Calculated properties

At the HSE06 hybrid DFT level, a (100)-oriented Ta6WMo surface (I4/mmm) (9.1 Å thick) shows a density of electronic states g(E) within roughly 0.2 eV on either side of the Fermi level of 0.698 states/eV per atom.